Calculated properties

Crystal & Space group & System & Method & Calculated smallest direct gap [eV] \\
\hline
orthorhombic YCuSrS3 & Cmcm & constrained to the SrCuBiS3 lattice & mTASK & 2.554 \\
monoclinic SnHgAg2S3Se & Cm & -2% uniaxial strain parallel to [010] & PBE0-1/3 & 2.010 \\